DFT results

SnPtS2Se2 (C2/m) by rVV10 (remark: without LO-TO splitting) → highest zone-center phonon 297 cm-1
orthorhombic ordered In<sub>0.2</sub>Al<sub>0.8</sub>P (Imm2, orthorhombic) by HSE06 → calculated smallest direct gap 2.103 eV
tetragonal Ag2 Au1 Ba1 Zn1 (I4mm, tetragonal) by GGA-PBEsol → density of states within about 0.2 eV of the Fermi level 0.408 states/eV per atom, shear modulus (Hill average) 16.90 GPa, Young's modulus (Hill average) 46.56 GPa, elastic constant C11 83.04 GPa, elastic constant C12 39.96 GPa, elastic constant C13 62.15 GPa
orthorhombic Al9 Ta2 W1 (Fmmm, orthorhombic) by r²SCAN → density 7.098 g/cm³, mean distance to the nearest neighbour 2.692 Å, lattice constant a 5.406 Å, lattice constant b 8.418 Å, lattice constant c 16.22 Å, mean distance from the W site to its 12 nearest neighbours 2.792 Å
monoclinic As (C2/m, monoclinic) by r2SCAN+D4 → calculated band gap 0.00 eV [experiment: As (grey amorphous): band gap 1.2 eV (300 K)]
trigonal Cd2 Mg1 Te3 (P3m1, trigonal) by GGA-PBEsol → calculated band gap 1.05 eV
orthorhombic ordered Ga<sub>0.2</sub>Al<sub>0.8</sub>N (Imm2, orthorhombic) by r2SCAN+D4 → calculated smallest direct gap 3.783 eV
trigonal ordered WSe<sub>1.25</sub>Te<sub>0.75</sub> (P3m1, trigonal), uniaxial strain ε = +2% along [1-100] by r2SCAN+rVV10 → lattice constant a 3.432 Å, lattice constant c 27.03 Å, density 9.221 g/cm³, mean distance to the nearest neighbour 2.598 Å, shortest distance from W to its first shell of neighbours 2.541 Å, longest distance from W to its first shell of neighbours 2.719 Å